{"compound": "O_i defect in amorphous In-Ga oxide, cation ratio In:Ga = 2:1", "system": "at a site where it rests at charge 0 as a peroxide ion, with O bonded to Ga at 2.02 Å, Ga at 2.02 Å, In at 2.30 Å, and O bonded to In at 2.20 Å, In at 2.21 Å", "method": "r²SCAN", "remark": "a learned potential made the glass; not checked against measurements, and a related check on crystals missed; one site in one model", "transition level above valence band (0/-2) [eV]": 0.76}
{"compound": "Al7BN8", "space_group": "#8", "system": "Na(B), ordered alloy", "method": "r2SCAN with HSE06 band edges + a polaron self-interaction correction", "remark": "the host's gap may be too narrow", "transition level above valence band (-1/-2) [eV]": 1.72, "transition level below conduction band (-1/-2) [eV]": 3.37}
{"compound": "tetragonal BTO", "system": "B(Ti)", "method": "DD-RSH-CAM", "remark": "the perfect host is probably unstable at 0 K; this method missed its lab check", "transition level above valence band (+3/+2) [eV]": 0.77, "transition level below conduction band (+3/+2) [eV]": 3.59}
{"compound": "Co on W's site beside a vacancy of S in free-standing monolayer 2H-WS2", "method": "r2SCAN+rVV10 with spin–orbit coupling", "remark": "such values missed their lab check", "transition level above valence band (-1/-2) [eV]": 2.44, "transition level below conduction band (-1/-2) [eV]": -0.73, "transition level relative to the vacuum level (-1/-2) [eV]": -3.29}
{"compound": "diamond cubic Si", "space_group": "Fd-3m", "system": "interstitial C", "method": "G0W0 from r2SCAN + r2SCAN relaxation energies", "remark": "a charge may not be stable; a lower state may be missing; not converged with the cell's size; not checked against measurements", "transition level above valence band (0/-1) [eV]": 1.13, "observed": "Si (Fd-3m): defect level above the valence band = 1 eV (for C, acceptor (0/-), interstitial)"}
{"compound": "beta-gallium(III) oxide", "system": "Be(Ga), 4i lattice site, nearest-neighbour shell of 4 O atoms, mean separation 1.85 Å", "method": "DD-RSH-CAM", "remark": "the carriers may be the host's own; a charge may not be stable; the host's gap may be too wide; this method missed its lab check", "transition level above valence band (+2/+1) [eV]": 1.59, "transition level below conduction band (+2/+1) [eV]": 4.16, "transition level above valence band (+1/0) [eV]": 1.93, "transition level below conduction band (+1/0) [eV]": 3.81}
{"compound": "Cl on an inner site of N in free-standing monolayer MoSi2N4", "method": "rev-vdW-DF2", "remark": "such values missed their lab check", "transition level above valence band (+1/0) [eV]": 0.19, "transition level below conduction band (+1/0) [eV]": 1.58, "transition level relative to the vacuum level (+1/0) [eV]": -5.39}
{"compound": "O_i in a-In-Ga-Zn-O (In:Ga:Zn = 4:2:3)", "system": "site optimized at q = 0 to a peroxide unit, with In neighbors 2.11 and 2.29 Å from one O and 2.17 and 2.21 Å from the other", "method": "HSE", "remark": "a learned potential made the glass; not checked against measurements, and a related check on crystals missed; one site in one model", "transition level above valence band (0/-2) [eV]": 1.65}
{"compound": "rutile magnesium fluoride", "system": "As(i)", "method": "DD-RSH-CAM", "remark": "a lower state may be missing; the host's gap may be too wide; this method missed its lab check", "transition level above valence band (+3/+2) [eV]": 6.90, "transition level below conduction band (+3/+2) [eV]": 7.30, "transition level above valence band (+2/+1) [eV]": 7.67, "transition level below conduction band (+2/+1) [eV]": 6.54, "transition level above valence band (+1/0) [eV]": 9.53, "transition level below conduction band (+1/0) [eV]": 4.68}
{"compound": "Hf vacancy in freestanding monolayer 1T-HfS2", "method": "r2SCAN+rVV10 with spin–orbit coupling", "remark": "the same atoms are lower as another defect; one charge is never the lowest in HSE06 (negative U); such values missed their lab check", "transition level above valence band (+2/+1) [eV]": -0.11, "transition level below conduction band (+2/+1) [eV]": 1.67, "transition level relative to the vacuum level (+2/+1) [eV]": -6.75}
{"compound": "GaAl7N8", "space_group": "Cm", "system": "Pt on Al's site, an ordered alloy, on the 2a site with 4 N neighbours at a mean 1.90 Å", "method": "G0W0 from r2SCAN + r2SCAN relaxation energies", "remark": "spin-orbit coupling matters here, and is left out; less sure for a partly filled d or f shell; a charge may not be stable; an unsure finite-size correction; the host's gap may be too narrow; not converged with the cell's size; not checked against measurements", "transition level above valence band (+3/+2) [eV]": 0.07}
{"compound": "alpha-silicon nitride", "system": "Zr(Si), 6c site, 4-fold coordinated by nitrogen, average site–N distance 1.74 Å", "method": "r2SCAN with HSE06 band edges", "remark": "less sure for a partly filled d or f shell; the host's gap may be too narrow", "transition level above valence band (0/-1) [eV]": 5.03, "transition level below conduction band (0/-1) [eV]": 1.10}
{"compound": "HZO", "space_group": "#7", "system": "Ga(Hf), N↑ − N↓ equivalent to 2 μB at q = +1 and 1 μB at q = 0, higher-lying local minimum at q = 0", "method": "HISS", "remark": "the same atoms are lower as another defect; the host itself traps this carrier about as well; this method missed its lab check", "transition level above valence band (+1/0) [eV]": 1.22, "transition level below conduction band (+1/0) [eV]": 5.27}
{"compound": "hexagonal cadmium sulphide", "system": "N(S)", "method": "DD-RSH-CAM", "remark": "this method missed its lab check", "transition level above valence band (+3/+2) [eV]": 0.53, "transition level below conduction band (+3/+2) [eV]": 2.28, "transition level above valence band (0/-1) [eV]": 1.17, "transition level below conduction band (0/-1) [eV]": 1.64}
{"compound": "N on O's site in amorphous Ga-Zn oxide (Ga:Zn = 1:5)", "system": "at an O site originally bonded to Zn at 1.93 Å, Zn at 1.95 Å, Zn at 1.95 Å, Zn at 2.02 Å", "method": "r²SCAN", "remark": "a learned potential made the glass; not checked against measurements, and a related check on crystals missed; one site in one model", "transition level above valence band (+1/-1) [eV]": 0.22}
{"compound": "Mg_Sn defect in a free-standing 1T-SnS2 monolayer", "method": "HSE", "remark": "such values missed their lab check", "transition level above valence band (0/-2) [eV]": 1.83, "transition level below conduction band (0/-2) [eV]": 0.69, "transition level relative to the vacuum level (0/-2) [eV]": -5.61}
{"compound": "4H-silicon carbide", "space_group": "#186", "system": "P(Si)–P(C) complex, ground-state structure at each charge state q", "method": "r²SCAN", "remark": "the pair may not be bound; not checked against measurements", "transition level above valence band (+2/0) [eV]": 2.03, "pressure coefficient of the transition level's height above the valence band (+2/0) [meV/GPa]": 4, "pressure coefficient of the transition level's depth below the conduction band (+2/0) [meV/GPa]": -2}
{"compound": "CH3 on N's site in free-standing monolayer h-BN", "method": "dielectric-dependent range-separated hybrid r2SCAN", "remark": "one charge is never the lowest in HSE06 (negative U); such values missed their lab check", "transition level above valence band (+2/+1) [eV]": 0.55, "transition level relative to the vacuum level (+2/+1) [eV]": -7.29, "transition level above valence band (-1/-2) [eV]": 6.56, "transition level relative to the vacuum level (-1/-2) [eV]": -1.29}
{"compound": "Ga vacancy in freestanding monolayer GaS", "method": "r2SCAN+rVV10 with spin–orbit coupling", "remark": "such values missed their lab check", "transition level above valence band (+1/-1) [eV]": 0.62, "transition level below conduction band (+1/-1) [eV]": 2.18, "transition level relative to the vacuum level (+1/-1) [eV]": -5.87}
{"compound": "wurtzite AlN", "space_group": "P63mc", "system": "Cd on Al's site, in its lowest form at each charge", "method": "DD-r2SCAN", "remark": "not checked against measurements", "transition level above valence band (+1/0) [eV]": 0.82, "pressure coefficient of the transition level's height above the valence band (+1/0) [meV/GPa]": -2, "pressure coefficient of the transition level's depth below the conduction band (+1/0) [meV/GPa]": 46}
{"compound": "cristobalite-like germanium diselenide", "space_group": "#122", "system": "Ta(Ge)", "method": "HSE", "remark": "spin-orbit coupling matters here, and is left out; less sure for a partly filled d or f shell; the host's gap may be too narrow; this method missed its lab check", "transition level above valence band (+1/0) [eV]": 1.10, "transition level below conduction band (+1/0) [eV]": 1.37}
{"compound": "alpha-gallium(III) nitride", "system": "H(i)–V(Ga) complex, total magnetic moment 2 μB for q = 0 and 1 μB for q = -1", "method": "r²SCAN", "remark": "the spin is unsure; this method missed its lab check", "transition level above valence band (0/-1) [eV]": 0.86, "transition level below conduction band (0/-1) [eV]": 1.51}
{"compound": "Mo_i in a-C:H with 36 at.% H", "system": "cell average, taking the minimum-energy configuration from each cell", "method": "DD-PBE0 on r2SCAN geometries", "remark": "not checked against measurements; the glass is a bond-switching model; charge or spin leaves the guest in some cells; inside a band", "transition level above valence band (+2/+1) [eV]": -0.45}
{"compound": "YAl3N4", "space_group": "#8", "system": "Ga(Y), ordered alloy", "method": "DD-RSH-CAM", "remark": "the carriers may be the host's own; a charge may not be stable", "transition level above valence band (+2/+1) [eV]": 0.44, "transition level below conduction band (+2/+1) [eV]": 3.82}
{"compound": "added Ru atom in a-La2Si2O7", "system": "cell average, taking the minimum-energy configuration from each cell", "method": "PBEsol on r2SCAN geometries", "remark": "not checked against measurements; a learned potential made the glass", "transition level above valence band (+4/+3) [eV]": 0.91, "transition level above valence band (+3/+2) [eV]": 1.37, "transition level above valence band (+2/+1) [eV]": 2.15}
{"compound": "wurtzite cadmium selenide", "space_group": "#186", "system": "Ni(i)", "method": "r2SCAN+rVV10 with HSE06 band edges", "remark": "a lower state may be missing; spin-orbit coupling matters here, and is left out; less sure for a partly filled d or f shell", "transition level above valence band (+1/0) [eV]": 1.53, "transition level below conduction band (+1/0) [eV]": 0.05}
{"compound": "boron carbide", "space_group": "#8", "system": "S(C), 2a site, CN = 6 (B), d_avg = 1.74 Å", "method": "HSE", "remark": "a charge may not be stable; the host's gap may be too narrow", "transition level above valence band (0/-1) [eV]": 3.03, "transition level below conduction band (0/-1) [eV]": 0.77, "transition level above valence band (-1/-2) [eV]": 3.19, "transition level below conduction band (-1/-2) [eV]": 0.61}
{"compound": "low quartz (silicon dioxide)", "system": "P(Si)–N(O) complex, ground-state structure at each charge state q", "method": "r²SCAN", "remark": "not checked against measurements", "transition level above valence band (+1/0) [eV]": 0.87, "pressure coefficient of the transition level's height above the valence band (+1/0) [meV/GPa]": 21, "pressure coefficient of the transition level's depth below the conduction band (+1/0) [meV/GPa]": 72}
{"compound": "Ta3N5", "space_group": "Cmcm", "system": "interstitial Ti", "method": "G0W0 from r2SCAN + r2SCAN relaxation energies", "remark": "a lower state may be missing; less sure for a partly filled d or f shell; a charge may not be stable; not converged with the cell's size; not checked against measurements", "transition level above valence band (+4/+3) [eV]": 1.39, "transition level above valence band (+1/0) [eV]": 2.06}
{"compound": "zinc blende gallium antimonide", "system": "Cu(i)", "method": "DD-RSH-CAM", "remark": "an unsure finite-size correction; a lower state may be missing; the guest may have taken a host atom's site; spin-orbit coupling matters here, and is left out; less sure for a partly filled d or f shell; this method missed its lab check", "transition level above valence band (+1/-1) [eV]": 0.75, "transition level below conduction band (+1/-1) [eV]": 0.27}
{"compound": "cubic STO", "system": "Sb(Ti)", "method": "HSE06 + a hydrogenic model with r2SCAN's band mass", "remark": "the host's gap is unsure; this method missed its lab check", "transition level above valence band (+1/0) [eV]": 3.33, "transition level below conduction band (+1/0) [eV]": 0.00}
{"compound": "cubic dysprosia", "system": "S(O)", "method": "G0W0 from r2SCAN + r2SCAN relaxation energies", "remark": "the host's gap may be too narrow; the carriers probably lie mostly on the host's atoms; not converged with the cell's size; not checked against measurements; 4f levels left out", "transition level above valence band (+2/0) [eV]": 1.77}